Relaxed structures from a DFT study of these cases:
- Zn on In's site with added H near the interface of amorphous HfO2 on amorphous In2O3
- Zn on In's site near the interface of amorphous HfO2 on amorphous In2O3

They can include metastable forms and reference structures, such as a clean host or a free molecule. Learned potentials proposed many of the starting structures, and made any amorphous part.

A periodic cell (Hf40In51O158Zn, charge +2, net moment 1 μB), relaxed in HSE06:
250
Lattice="11 0 0 0 11 0 0 0 26.2338" pbc="T T T"
O 10.874 9.489 0.067
Hf 5.492 5.505 0.307
O 9.516 7.157 0.315
Hf 7.71 8.106 0.277
O 5.806 9.436 0.293
O 0.001 4.513 0.424
O 1.068 0.854 0.585
O 3.81 6.459 0.569
In 9.876 0.25 0.65
In 1.756 5.677 0.661
O 7.775 0.799 0.767
O 2.731 3.663 1.028
O 2.753 9.703 1.132
In 5.764 0.308 1.436
In 0.785 2.886 1.432
In 4.258 8.31 1.402
O 3.819 1.28 1.656
O 6.45 7.131 1.664
O 8.594 9.206 1.821
O 9.92 1.953 1.961
In 7.955 2.805 2.034
O 5.609 4.541 2.049
In 10.67 8.335 1.972
O 1.424 7.236 2.112
In 2.112 0.172 2.467
O 6.162 1.957 2.71
In 4.255 3.061 2.764
O 8.408 4.73 2.757
O 1.04 4.759 2.95
O 0.204 10.181 3.095
O 1.355 1.968 3.319
In 6.711 5.791 3.31
O 5.632 10.137 3.261
O 4.128 7.615 3.378
In 7.428 9.096 3.492
In 10.165 5.291 3.634
In 2.336 6.498 3.81
O 10.073 7.411 3.857
In 10.298 1.512 3.992
O 8.279 2.103 4.205
O 3.562 4.529 4.251
O 7.193 7.378 4.587
O 2.624 10.659 4.55
In 6.345 0.96 4.66
O 4.364 2.039 4.734
In 1.679 3.603 4.667
In 4.151 9.148 4.793
O 10.544 3.469 4.935
O 7.878 10.443 4.983
In 0.781 9.67 5.06
O 6.441 4.837 5.263
O 2.212 8.114 5.326
O 9.15 5.432 5.634
O 1.383 5.614 5.614
O 10.65 0.519 5.749
In 8.291 3.487 5.753
In 9.201 7.466 5.805
In 4.825 3.699 5.955
O 5.055 10.675 6.094
In 3.233 0.892 6.227
O 6.663 2.292 6.387
In 6.248 6.554 6.448
O 1.842 2.594 6.5
O 4.674 7.946 6.533
O 10.417 8.994 6.537
In 8.938 10.547 6.729
In 10.809 4.853 6.881
In 2.649 6.785 6.987
O 7.617 8.056 7.139
O 4.399 5.406 7.354
In 0.303 1.63 7.545
O 4.197 2.4 7.587
O 9.591 3.212 7.574
O 1.865 10.982 7.685
In 5.642 9.372 7.818
O 10.028 6.493 8.035
In 5.982 1.346 8.155
O 1.552 5.017 8.181
O 7.389 10.725 8.172
O 10.101 0.194 8.43
O 7.263 5.477 8.449
O 1.664 7.729 8.544
In 0.483 9.439 8.585
In 2.85 3.544 8.653
O 4.63 10.875 8.867
In 8.297 7.331 9
In 5.403 5.758 9.331
O 5.837 7.872 9.293
O 1.416 2.18 9.416
O 6.65 2.753 9.443
In 8.458 3.826 9.435
In 0.515 6.177 9.545
In 2.821 0.43 9.693
O 9.649 8.941 9.678
In 8.688 0.033 10.015
O 4.176 4.278 10.112
O 10.222 4.624 10.226
O 1.524 10.016 10.435
O 9.324 2.005 10.674
O 6.721 0.281 10.876
In 0.264 2.931 11.071
O 3.538 7.274 11.106
O 8.01 7.295 11.061
O 3.679 1.627 11.213
In 5.474 2.76 11.155
Zn 5.419 8.155 11.163
O 0.494 7.134 11.371
O 7.382 4.218 11.484
O 5.551 6.106 11.508
O 1.652 4.609 11.569
In 9.707 8.293 11.753
In 1.984 8.567 11.804
In 3.564 5.33 11.986
O 6.746 1.128 12.082
O 8.912 10.265 12.05
In 8.386 2.687 12.487
In 7.572 6.001 12.6
O 0.857 1.553 12.741
In 0.154 5.536 12.833
O 10.225 3.705 12.944
O 5.76 8.782 12.918
O 4.559 3.602 12.962
In 2.899 2.237 13.077
O 0.22 9.023 13.21
O 9.463 6.818 13.338
In 7.149 10.23 13.257
O 3.104 9.04 13.449
In 10.352 10.869 13.471
O 9.247 1.526 14.024
O 3.919 6.022 14.032
O 7.11 3.169 14.167
O 1.682 3.794 14.199
O 6.675 5.834 14.432
O 3.648 0.963 14.544
Hf 0.127 2.605 14.597
Hf 4.488 8.047 14.596
O 8.86 9.349 14.623
O 0.76 6.322 14.686
Hf 5.445 4.176 14.804
In 2.233 10.385 14.755
O 6.897 0.276 15.072
Hf 10.432 7.931 15.115
O 0.518 0.51 15.156
Hf 2.44 5.434 15.471
O 6.244 8.321 15.472
Hf 7.967 2.093 15.689
O 9.638 3.523 15.679
O 1.182 8.802 15.679
O 3.642 3.801 15.865
O 3.871 9.685 15.993
Hf 4.917 0.57 16.181
O 9.154 6.405 16.167
O 3.366 7.149 16.204
O 5.918 2.509 16.3
Hf 7.131 6.761 16.358
Hf 8.101 9.938 16.483
O 9.182 0.683 16.601
O 0.917 2.451 16.585
O 5.755 5.25 16.629
O 9.921 8.978 16.917
Hf 9.361 4.677 17.299
O 1.832 5.017 17.342
Hf 2.324 8.502 17.325
Hf 0.139 0.791 17.421
O 6.29 10.707 17.431
O 8.043 3.144 17.532
O 3.624 1.079 17.582
Hf 2.603 3.079 17.643
O 7.486 8.306 17.627
O 1.419 10.315 17.925
Hf 6.262 3.933 18.022
O 0.784 7.411 18.095
O 7.639 5.571 18.226
O 4.424 3.366 18.546
O 10.647 4.426 18.737
O 8.551 10.191 18.813
O 1.518 1.637 18.928
Hf 10.138 8.559 18.947
O 10.09 1.518 19.03
O 3.216 8.998 19.141
Hf 6.584 9.62 19.096
Hf 1.261 5.776 19.342
Hf 2.933 0.094 19.401
O 5.83 7.826 19.48
O 2.154 3.846 19.608
O 3.18 6.231 19.6
O 9.016 7.231 19.866
O 4.982 10.688 19.893
Hf 0.248 2.898 20.129
O 6.135 4.436 20.076
Hf 7.137 6.373 20.244
O 10.559 9.929 20.336
Hf 8.963 0.517 20.429
Hf 4.115 3.614 20.525
Hf 4.03 7.642 20.549
O 7.231 1.747 20.602
O 0.446 7.459 20.566
O 3.679 1.646 20.778
O 7.212 10.191 21.04
O 0.308 4.889 21.137
O 1.983 10.679 21.226
O 9.621 2.411 21.33
O 8.452 5.093 21.273
Hf 5.653 0.719 21.53
O 5.464 6.598 21.551
Hf 7.46 3.445 21.839
Hf 0.872 9.063 21.805
Hf 9.9 6.504 21.857
O 1.121 2.434 21.975
O 3.212 4.652 21.967
O 7.813 7.513 22.027
O 5.392 2.804 22.124
O 2.765 8.024 22.072
O 9.308 0.077 22.387
O 10.008 8.478 22.668
O 4.281 10.905 22.749
Hf 2.516 1.047 22.825
Hf 8.036 9.512 22.905
Hf 1.33 4.417 22.991
O 0.683 6.438 23.129
O 6.472 4.739 23.195
Hf 10.253 1.729 23.276
Hf 6.476 6.761 23.418
O 6.791 0.255 23.528
O 8.223 2.689 23.493
Hf 4.44 4.355 23.618
O 6.143 8.791 23.63
O 0.851 0.536 23.797
O 3.032 2.775 23.83
O 9.273 6.214 23.936
O 1.139 8.981 23.884
O 10.772 3.605 23.977
O 4.574 6.383 24.055
Hf 2.603 7.259 24.055
O 2.506 5.181 24.46
Hf 5.033 10.269 24.562
Hf 10.446 7.836 24.736
O 8.553 8.956 24.828
O 3.167 0.423 24.898
O 3.499 8.894 24.946
O 9.407 1.066 25.023
Hf 7.477 1.694 25.109
In 9.439 4.652 25.327
O 4.985 3.859 25.512
O 6.887 6.524 25.453
O 5.527 1.078 25.628
O 1.231 7.249 25.607
Hf 1.779 10.108 25.566
In 3.59 2.226 25.921
O 7.917 3.474 26.161

A periodic cell (Hf40In51O158Zn, charge +1), relaxed in HSE06:
250
Lattice="11 0 0 0 11 0 0 0 26.2338" pbc="T T T"
O 10.876 9.48 0.073
Hf 5.501 5.499 0.318
O 9.518 7.143 0.312
Hf 7.713 8.096 0.283
O 5.812 9.425 0.291
O 0.009 4.506 0.423
O 1.072 0.845 0.587
O 3.818 6.454 0.575
In 9.881 0.243 0.656
In 1.76 5.674 0.679
O 7.781 0.786 0.767
O 2.737 3.657 1.025
O 2.766 9.7 1.133
In 5.772 0.296 1.443
In 0.792 2.88 1.434
In 4.269 8.304 1.418
O 3.827 1.275 1.661
O 6.454 7.114 1.663
O 8.597 9.193 1.825
O 9.923 1.949 1.961
In 7.959 2.808 2.046
In 10.677 8.331 1.985
O 5.626 4.527 2.055
O 1.44 7.243 2.117
In 2.12 0.164 2.476
O 6.173 1.941 2.713
O 8.418 4.741 2.737
In 4.268 3.051 2.775
O 1.052 4.761 2.937
O 0.22 10.169 3.097
O 5.635 10.112 3.248
O 1.364 1.966 3.312
In 6.718 5.784 3.326
O 4.139 7.604 3.386
In 7.435 9.085 3.505
In 10.172 5.279 3.637
In 2.341 6.501 3.823
O 10.074 7.397 3.851
In 10.301 1.522 3.998
O 8.286 2.128 4.207
O 3.575 4.523 4.243
O 2.642 10.66 4.549
O 7.197 7.37 4.597
In 6.353 0.959 4.674
O 4.381 2.036 4.74
In 1.694 3.603 4.664
In 4.162 9.136 4.807
O 10.564 3.471 4.921
O 7.898 10.461 4.961
In 0.799 9.684 5.077
O 6.458 4.825 5.266
O 2.223 8.115 5.33
O 9.17 5.424 5.633
O 1.402 5.612 5.611
O 10.66 0.521 5.739
In 8.294 3.49 5.779
In 9.215 7.457 5.809
In 4.837 3.695 5.97
O 5.071 10.657 6.088
In 3.255 0.884 6.242
O 6.678 2.274 6.398
O 1.858 2.594 6.49
In 6.26 6.526 6.496
O 4.682 7.93 6.541
O 10.415 9.001 6.523
In 8.937 10.547 6.725
In 10.834 4.858 6.892
In 2.684 6.783 7.003
O 7.632 8.068 7.126
O 4.43 5.382 7.358
In 0.327 1.632 7.543
O 4.208 2.385 7.588
O 9.618 3.207 7.563
O 1.869 10.981 7.667
In 5.645 9.353 7.847
O 10.06 6.507 8.018
In 5.994 1.339 8.185
O 1.587 5.036 8.177
O 7.39 10.718 8.167
O 10.104 0.206 8.405
O 7.308 5.471 8.385
O 1.654 7.751 8.514
In 0.485 9.458 8.588
In 2.887 3.562 8.658
O 4.617 10.873 8.85
In 8.325 7.341 8.975
O 5.851 7.855 9.305
O 1.452 2.187 9.408
O 6.643 2.808 9.405
In 5.524 5.713 9.408
In 8.503 3.793 9.451
In 0.546 6.196 9.546
In 2.831 0.441 9.713
O 9.639 8.976 9.682
In 8.717 0.01 10.018
O 4.189 4.283 10.114
O 10.293 4.582 10.178
O 1.475 10.076 10.432
O 9.378 1.966 10.676
O 6.739 0.322 10.818
O 8.131 7.149 10.998
In 0.314 2.926 11.084
O 3.358 7.352 11.143
O 3.717 1.64 11.217
In 5.507 2.808 11.165
Zn 5.23 8.042 11.187
O 0.423 7.129 11.366
O 7.462 4.121 11.465
O 5.622 6.073 11.51
O 1.696 4.602 11.627
In 9.666 8.27 11.772
In 1.911 8.609 11.81
In 3.617 5.44 11.955
O 6.752 1.119 12.054
O 8.864 10.238 12.077
In 8.427 2.638 12.489
In 7.491 5.949 12.537
O 0.897 1.567 12.77
In 0.143 5.547 12.826
O 5.711 8.774 12.911
O 4.576 3.63 12.975
O 10.247 3.696 12.951
In 2.918 2.286 13.066
O 0.196 9.013 13.217
In 7.075 10.235 13.232
O 9.438 6.815 13.377
O 3.074 9.084 13.466
In 10.278 10.811 13.554
O 9.253 1.516 14.044
O 3.94 6.045 14.059
O 7.107 3.135 14.166
O 1.689 3.802 14.246
O 6.722 5.786 14.449
O 3.651 0.998 14.558
Hf 0.144 2.604 14.594
Hf 4.457 8.068 14.581
O 8.858 9.344 14.643
O 0.766 6.324 14.691
Hf 5.458 4.171 14.801
In 2.222 10.422 14.756
O 6.884 0.266 15.071
Hf 10.421 7.899 15.12
O 0.498 0.51 15.179
Hf 2.451 5.438 15.47
O 6.223 8.304 15.461
Hf 7.964 2.091 15.696
O 9.639 3.51 15.691
O 1.161 8.819 15.684
O 3.651 3.808 15.889
O 3.852 9.707 16.013
Hf 4.907 0.577 16.184
O 9.158 6.4 16.191
O 3.35 7.165 16.216
O 5.919 2.509 16.315
Hf 7.119 6.752 16.34
Hf 8.09 9.929 16.486
O 9.17 0.672 16.613
O 0.919 2.449 16.601
O 5.744 5.256 16.643
O 9.906 8.965 16.934
Hf 9.36 4.671 17.303
O 1.832 5.021 17.35
Hf 2.313 8.518 17.312
Hf 0.129 0.795 17.427
O 6.286 10.714 17.439
O 8.039 3.143 17.541
O 3.616 1.081 17.595
Hf 2.604 3.086 17.641
O 7.459 8.304 17.624
O 1.399 10.32 17.948
Hf 6.256 3.934 18.024
O 0.784 7.413 18.102
O 7.636 5.568 18.236
O 4.424 3.359 18.559
O 10.646 4.425 18.746
O 8.546 10.184 18.827
O 1.511 1.638 18.945
O 10.079 1.522 19.038
Hf 10.143 8.559 18.951
O 3.207 8.998 19.146
Hf 6.579 9.62 19.095
Hf 1.263 5.776 19.338
Hf 2.925 0.095 19.403
O 5.827 7.828 19.491
O 2.152 3.847 19.614
O 3.183 6.222 19.616
O 9.018 7.228 19.869
O 4.976 10.687 19.899
Hf 0.246 2.899 20.133
O 6.134 4.433 20.085
Hf 7.137 6.37 20.238
O 10.556 9.93 20.348
Hf 8.961 0.512 20.435
Hf 4.112 3.613 20.531
O 7.23 1.745 20.61
O 0.448 7.459 20.575
Hf 4.027 7.645 20.55
O 3.675 1.645 20.789
O 7.205 10.19 21.049
O 0.306 4.891 21.145
O 1.981 10.678 21.236
O 9.62 2.41 21.338
O 8.449 5.093 21.277
Hf 5.649 0.717 21.533
O 5.463 6.595 21.554
Hf 7.457 3.443 21.843
Hf 0.872 9.062 21.812
Hf 9.899 6.504 21.857
O 1.12 2.435 21.983
O 3.209 4.648 21.975
O 7.813 7.513 22.03
O 5.391 2.801 22.131
O 2.766 8.023 22.079
O 9.305 0.076 22.395
O 10.008 8.476 22.674
Hf 2.516 1.046 22.83
O 4.283 10.902 22.756
Hf 8.035 9.509 22.911
Hf 1.328 4.417 22.996
O 0.683 6.438 23.137
O 6.471 4.737 23.2
Hf 10.253 1.729 23.28
Hf 6.473 6.758 23.415
O 6.793 0.249 23.54
O 8.22 2.684 23.497
Hf 4.438 4.352 23.624
O 6.143 8.787 23.633
O 0.851 0.535 23.8
O 3.036 2.77 23.838
O 9.274 6.21 23.937
O 1.139 8.978 23.892
O 10.768 3.605 23.982
O 4.571 6.382 24.053
Hf 2.604 7.255 24.06
O 2.507 5.177 24.463
Hf 5.035 10.264 24.569
Hf 10.449 7.829 24.741
O 8.554 8.95 24.833
O 3.169 0.418 24.904
O 3.5 8.89 24.947
O 9.413 1.066 25.029
Hf 7.481 1.689 25.116
In 9.439 4.656 25.338
O 4.992 3.856 25.516
O 6.887 6.517 25.452
O 5.53 1.073 25.636
O 1.234 7.242 25.614
Hf 1.783 10.102 25.575
In 3.597 2.221 25.928
O 7.92 3.469 26.166

A periodic cell (Hf40In51O158Zn, charge +1), relaxed in HSE06:
250
Lattice="11 0 0 0 11 0 0 0 26.2338" pbc="T T T"
O 10.876 9.48 0.064
Hf 5.562 5.463 0.329
O 9.526 7.122 0.281
Hf 7.723 8.095 0.261
O 5.821 9.415 0.297
O 0.025 4.51 0.438
In 9.885 0.244 0.64
O 1.082 0.835 0.595
In 1.805 5.654 0.583
O 3.875 6.42 0.551
O 7.785 0.802 0.768
O 2.748 3.646 1.022
O 2.76 9.676 1.137
In 5.777 0.285 1.44
In 4.264 8.281 1.375
In 0.807 2.882 1.457
O 3.831 1.256 1.663
O 6.521 7.085 1.675
O 8.618 9.188 1.8
In 10.704 8.294 1.949
O 9.945 1.933 1.964
In 7.974 2.769 2.046
O 5.648 4.496 2.069
O 1.451 7.169 2.086
In 2.128 0.141 2.479
O 6.185 1.915 2.725
In 4.285 3.015 2.785
O 8.447 4.683 2.773
O 1.075 4.699 2.977
O 0.235 10.126 3.094
O 5.648 10.094 3.248
O 1.379 1.929 3.331
In 6.752 5.741 3.329
O 4.144 7.567 3.342
In 7.432 9.04 3.454
In 10.205 5.235 3.65
In 2.359 6.438 3.796
O 10.078 7.357 3.804
In 10.322 1.463 3.994
O 8.306 2.046 4.208
O 3.601 4.46 4.257
O 2.649 10.605 4.549
O 7.208 7.342 4.593
In 6.381 0.892 4.671
O 4.404 1.961 4.743
In 1.709 3.553 4.698
In 4.169 9.078 4.777
O 10.562 3.414 4.939
O 7.912 10.363 4.965
In 0.806 9.616 5.065
O 6.513 4.766 5.261
O 2.226 8.053 5.312
O 1.432 5.557 5.621
O 10.676 0.454 5.738
O 9.214 5.409 5.663
In 9.173 7.45 5.723
In 8.344 3.438 5.763
In 4.896 3.61 5.959
O 5.083 10.575 6.089
In 3.272 0.805 6.24
O 6.719 2.21 6.398
O 1.874 2.522 6.517
In 6.271 6.457 6.502
O 4.681 7.842 6.479
O 10.423 8.917 6.517
In 8.955 10.48 6.726
In 10.854 4.843 6.927
In 2.722 6.726 6.996
O 7.64 7.974 7.158
O 4.495 5.279 7.334
In 0.327 1.555 7.546
O 4.235 2.284 7.567
O 9.647 3.154 7.564
O 1.88 10.891 7.682
In 5.631 9.264 7.826
O 10.196 6.476 8.096
In 6.017 1.256 8.179
O 1.636 4.973 8.169
O 7.396 10.632 8.162
O 10.118 0.124 8.404
O 7.388 5.386 8.374
In 2.874 3.44 8.595
O 1.789 7.673 8.595
In 0.518 9.334 8.603
O 4.635 10.792 8.855
In 8.443 7.221 8.951
O 5.617 7.684 9.196
In 5.569 5.5 9.347
O 1.443 2.107 9.411
O 6.587 2.8 9.367
In 8.514 3.699 9.435
In 0.666 6.08 9.633
In 2.833 0.342 9.707
O 9.671 8.917 9.68
In 8.733 10.942 10.01
O 4.148 4.156 10.083
O 10.274 4.545 10.171
O 1.492 9.983 10.465
O 9.381 1.911 10.664
O 6.766 0.324 10.77
O 7.993 7.235 10.954
In 5.488 2.652 11.143
In 0.303 2.904 11.058
Zn 5.399 7.942 11.077
O 3.693 1.511 11.233
O 7.5 4.067 11.414
O 5.605 5.949 11.415
O 0.449 7.154 11.379
O 1.646 4.682 11.474
In 9.634 8.241 11.758
In 3.629 5.266 11.922
O 3.508 7.374 11.944
In 1.883 8.631 11.96
O 6.778 1.04 12.052
O 8.903 10.229 12.085
In 8.417 2.596 12.489
In 7.505 5.885 12.461
O 0.874 1.516 12.727
In 0.125 5.536 12.818
O 5.803 8.749 12.75
O 4.586 3.493 12.918
O 10.257 3.667 12.915
In 2.929 2.165 13.091
O 9.393 6.759 13.289
O 0.123 8.998 13.254
In 7.136 10.167 13.33
In 10.441 10.924 13.374
O 3.071 9.278 13.571
O 9.267 1.499 14.047
O 3.966 5.751 14.046
O 7.102 3.139 14.145
O 1.688 3.771 14.148
Hf 4.388 7.827 14.081
O 6.667 5.785 14.34
O 3.695 1.022 14.634
Hf 0.116 2.631 14.614
O 0.712 6.311 14.681
O 8.714 9.243 14.696
Hf 5.403 4.16 14.777
In 2.252 10.48 14.966
O 6.896 0.283 15.113
Hf 10.372 7.931 15.132
O 0.497 0.556 15.171
O 5.883 8.205 15.29
Hf 2.412 5.428 15.459
Hf 7.949 2.142 15.695
O 9.629 3.577 15.667
O 1.096 8.848 15.714
O 3.603 3.785 15.896
O 3.241 7.243 15.944
O 9.081 6.462 16.13
Hf 6.996 6.846 16.192
Hf 4.901 0.615 16.287
O 5.915 2.572 16.324
O 3.701 9.923 16.416
Hf 8.14 10.026 16.534
O 9.201 0.766 16.634
O 0.912 2.506 16.598
O 5.713 5.303 16.574
O 9.877 8.974 16.956
Hf 9.322 4.769 17.276
Hf 2.354 8.53 17.268
O 1.847 5.085 17.357
Hf 0.126 0.854 17.457
O 8.034 3.222 17.519
O 7.275 8.414 17.459
O 6.353 10.878 17.508
O 3.635 1.235 17.698
Hf 2.597 3.125 17.664
Hf 6.245 4.018 17.995
O 1.33 10.324 17.987
O 0.778 7.429 18.106
O 7.591 5.648 18.203
O 4.399 3.539 18.552
O 10.619 4.484 18.724
O 8.553 10.172 18.831
O 1.472 1.67 18.957
Hf 10.21 8.605 18.966
O 10.047 1.563 19.052
Hf 6.563 9.654 19.083
O 3.152 8.993 19.173
Hf 1.252 5.815 19.331
Hf 2.896 0.108 19.384
O 5.827 7.857 19.476
O 2.122 3.877 19.629
O 3.184 6.231 19.628
O 9.014 7.289 19.825
O 4.947 10.684 19.895
Hf 0.213 2.951 20.131
O 6.162 4.454 20.083
Hf 7.145 6.402 20.209
Hf 8.945 0.534 20.441
O 10.558 9.984 20.381
Hf 4.103 3.672 20.526
Hf 4.024 7.672 20.538
O 7.217 1.77 20.613
O 0.446 7.503 20.582
O 3.687 1.689 20.755
O 7.191 10.221 21.041
O 0.283 4.932 21.15
O 1.991 10.724 21.238
O 9.595 2.454 21.345
O 8.45 5.136 21.268
Hf 5.62 0.757 21.501
O 5.474 6.611 21.531
Hf 7.455 3.479 21.828
Hf 0.879 9.108 21.815
Hf 9.893 6.545 21.851
O 1.102 2.475 21.983
O 3.194 4.681 21.991
O 7.82 7.551 22.02
O 5.377 2.844 22.126
O 2.774 8.06 22.074
O 9.284 0.117 22.402
O 10.014 8.514 22.676
Hf 2.5 1.08 22.829
O 4.283 10.95 22.759
Hf 8.029 9.539 22.909
Hf 1.315 4.449 22.998
O 0.688 6.476 23.14
O 6.472 4.759 23.203
Hf 10.24 1.77 23.279
Hf 6.464 6.78 23.385
O 8.202 2.71 23.497
O 6.795 0.267 23.562
Hf 4.442 4.367 23.62
O 6.14 8.808 23.627
O 0.837 0.569 23.79
O 3.032 2.793 23.843
O 9.285 6.232 23.922
O 1.153 9.014 23.883
O 10.759 3.642 23.992
O 4.555 6.403 23.999
Hf 2.616 7.284 24.037
O 2.489 5.201 24.492
Hf 5.04 10.29 24.555
Hf 10.462 7.849 24.719
O 8.562 8.968 24.827
O 3.161 0.427 24.903
O 9.409 1.105 25.035
O 3.516 8.9 24.951
Hf 7.476 1.716 25.111
In 9.444 4.702 25.364
O 6.88 6.533 25.431
O 5.002 3.856 25.507
O 5.527 1.082 25.647
O 1.255 7.29 25.608
Hf 1.79 10.102 25.582
In 3.6 2.221 25.925
O 7.907 3.509 26.18

A periodic cell (Hf40In51O158Zn, net moment 1 μB), relaxed in HSE06:
250
Lattice="11 0 0 0 11 0 0 0 26.2338" pbc="T T T"
O 10.893 9.53 0.045
Hf 7.718 8.207 0.217
O 5.877 9.512 0.224
O 9.529 7.185 0.255
O 0.061 4.589 0.379
Hf 5.552 5.572 0.357
In 9.887 0.3 0.599
O 1.091 0.847 0.596
In 1.826 5.753 0.584
O 3.893 6.557 0.611
O 7.782 0.9 0.726
O 2.749 3.713 1.005
O 2.847 9.671 1.168
In 5.781 0.379 1.377
In 0.798 2.953 1.448
O 3.813 1.298 1.598
In 4.434 8.373 1.563
O 6.504 7.249 1.706
O 8.661 9.311 1.714
O 9.939 2.008 1.911
In 10.684 8.321 1.947
In 7.966 2.87 2.05
O 5.61 4.64 2.112
O 1.442 7.204 2.137
In 2.149 0.149 2.481
O 6.148 2.016 2.664
In 4.235 3.084 2.688
O 0.991 4.706 2.926
O 8.309 4.739 2.97
O 0.235 10.133 3.073
O 5.629 10.092 3.093
O 1.373 1.933 3.302
In 7.458 9.102 3.352
In 6.584 5.887 3.483
O 4.222 7.52 3.491
In 10.164 5.317 3.679
In 2.363 6.425 3.817
O 10.004 7.42 3.806
In 10.307 1.464 3.933
O 8.276 2.009 4.127
O 3.515 4.482 4.162
O 2.655 10.494 4.495
In 6.321 0.895 4.584
O 4.327 1.963 4.611
O 7.167 7.528 4.583
In 1.622 3.574 4.663
O 10.472 3.42 4.845
O 7.874 10.409 4.89
In 4.201 8.986 4.987
In 0.78 9.529 5.029
O 6.418 4.921 5.422
O 2.236 8.002 5.377
In 8.275 3.496 5.605
O 1.306 5.544 5.57
O 10.711 0.424 5.66
O 9.189 5.42 5.719
In 8.925 7.445 5.749
In 4.811 3.607 5.811
In 3.205 0.804 6.087
O 5.075 10.623 6.073
O 6.637 2.297 6.244
O 1.826 2.494 6.434
O 10.314 8.855 6.454
In 8.995 10.561 6.595
O 4.67 7.841 6.76
In 10.79 4.79 6.963
In 2.627 6.633 7.039
O 4.143 5.057 7.195
In 5.994 6.171 7.189
O 9.636 2.984 7.415
O 7.528 7.728 7.393
In 0.333 1.481 7.521
O 4.182 2.182 7.469
O 1.87 10.823 7.527
In 5.957 1.25 7.964
O 7.429 10.752 7.955
O 1.549 4.912 8.137
In 5.883 9.146 8.056
O 10.217 6.41 8.177
O 10.134 10.975 8.368
In 2.925 3.479 8.489
In 0.347 9.126 8.547
O 7.298 5.096 8.608
O 1.736 7.596 8.626
O 4.675 10.721 8.981
In 8.473 6.886 9.108
O 5.286 7.212 9.08
In 8.652 3.26 9.322
O 1.454 2.075 9.357
O 6.744 2.397 9.449
In 2.618 0.257 9.483
In 0.695 5.974 9.712
O 9.588 8.708 9.709
O 10.317 4.288 9.924
In 8.624 10.616 9.933
In 6.002 4.325 10.132
O 6.786 9.356 10.072
O 4.008 3.898 10.159
O 1.326 9.888 10.322
O 9.251 1.586 10.671
Zn 6.187 7.633 11.016
In 5.309 10.563 11.043
In 0.298 2.936 11.101
O 8.09 6.838 11.175
O 3.563 0.631 11.3
O 7.698 3.945 11.351
O 1.591 4.747 11.373
O 5.524 5.9 11.41
O 0.368 7.154 11.395
In 3.602 5.21 11.849
In 9.58 8.186 11.839
In 1.77 8.725 11.931
O 8.731 10.091 12.131
In 7.857 2.098 12.268
O 3.08 7.185 12.341
O 6.463 0.606 12.365
O 5.483 8.899 12.422
O 1.113 1.92 12.731
In 3.249 1.957 12.802
In 8.253 5.305 12.832
O 10.148 4.018 12.899
O 4.427 3.58 12.986
In 0.439 5.686 12.986
O 0.095 9.089 13.284
O 9.576 6.856 13.504
O 3.018 9.464 13.467
In 6.992 9.913 13.571
In 10.097 10.835 13.647
O 9.252 1.676 13.875
O 7.073 3.135 14.008
Hf 4.237 7.907 13.957
O 4.154 5.842 14.177
O 1.516 4.239 14.258
O 6.945 5.661 14.402
Hf 0.136 2.821 14.479
O 3.768 1.116 14.619
Hf 5.389 4.213 14.704
O 6.086 8.261 14.821
O 8.787 9.429 14.773
O 0.845 6.599 14.869
In 2.257 10.659 14.902
O 0.476 0.717 15.069
O 6.933 0.35 15.22
Hf 10.455 8.02 15.209
Hf 2.53 5.574 15.515
Hf 7.974 2.278 15.608
O 9.617 3.7 15.618
O 1.105 9.107 15.75
O 3.598 3.851 15.905
O 3.31 7.483 15.884
Hf 7.014 6.939 16.074
O 9.089 6.596 16.188
Hf 4.947 0.755 16.291
O 5.943 2.721 16.265
O 3.757 10.073 16.373
O 0.949 2.638 16.522
O 9.253 0.922 16.573
O 5.689 5.474 16.556
Hf 8.162 10.196 16.643
O 9.881 9.084 17.02
Hf 2.393 8.716 17.24
Hf 9.327 4.867 17.259
O 7.108 8.577 17.302
Hf 0.166 1.012 17.401
O 1.956 5.241 17.409
O 8.025 3.339 17.471
O 6.362 0.083 17.609
Hf 2.617 3.242 17.647
O 3.669 1.361 17.711
Hf 6.241 4.166 17.945
O 1.381 10.491 17.983
O 0.836 7.571 18.103
O 7.607 5.751 18.203
O 4.414 3.67 18.545
O 10.658 4.6 18.689
O 8.532 10.255 18.827
O 1.484 1.817 18.923
O 10.066 1.665 19.017
Hf 10.258 8.707 18.99
O 3.192 9.114 19.146
Hf 6.525 9.769 19.095
Hf 1.295 5.94 19.326
Hf 2.916 0.241 19.373
O 5.851 7.948 19.458
O 2.141 3.997 19.642
O 3.219 6.339 19.679
O 9.036 7.393 19.811
O 4.937 10.765 19.947
Hf 0.229 3.075 20.107
O 6.177 4.563 20.075
Hf 7.162 6.499 20.192
Hf 8.951 0.651 20.415
O 10.565 10.11 20.384
Hf 4.115 3.794 20.519
Hf 4.051 7.805 20.543
O 7.223 1.874 20.607
O 0.471 7.632 20.59
O 3.702 1.81 20.746
O 7.198 10.322 21.027
O 0.294 5.056 21.139
O 2.007 10.835 21.211
O 9.603 2.565 21.312
O 8.467 5.243 21.261
Hf 5.637 0.868 21.526
O 5.495 6.732 21.531
Hf 7.461 3.588 21.807
Hf 9.904 6.657 21.842
Hf 0.895 9.241 21.831
O 1.119 2.606 21.956
O 3.211 4.784 22.008
O 7.842 7.657 22.005
O 5.39 2.949 22.132
O 2.784 8.174 22.069
O 9.266 0.235 22.373
O 10.031 8.629 22.674
O 4.279 0.056 22.753
Hf 2.494 1.178 22.811
Hf 8.041 9.643 22.884
Hf 1.321 4.554 22.988
Hf 10.238 1.88 23.247
O 6.484 4.859 23.197
O 0.685 6.575 23.158
Hf 6.491 6.873 23.379
O 6.796 0.371 23.526
O 8.203 2.819 23.479
Hf 4.457 4.461 23.631
O 6.16 8.905 23.6
O 0.804 0.654 23.677
O 3.041 2.879 23.845
O 9.271 6.341 23.9
O 1.176 9.106 23.887
O 10.756 3.749 23.962
O 4.576 6.495 24
Hf 2.64 7.375 24.025
O 2.499 5.297 24.496
Hf 5.043 10.368 24.536
Hf 10.484 7.948 24.711
O 8.582 9.069 24.807
O 3.12 0.478 24.893
O 3.553 8.976 24.909
O 9.413 1.201 25.006
Hf 7.482 1.825 25.094
In 9.452 4.817 25.351
O 6.881 6.622 25.443
O 4.997 3.967 25.53
O 5.517 1.189 25.593
O 1.301 7.417 25.621
Hf 1.848 10.092 25.65
In 3.582 2.284 25.891
O 7.923 3.614 26.183
